optB88-vdW run on WMo₂Ge₆(010) surface (No. 71), thickness t = 12.3 Å (remark: doubtful: it includes the strain energy of another functional's geometry) finished: E_surf = 1.35 J/m2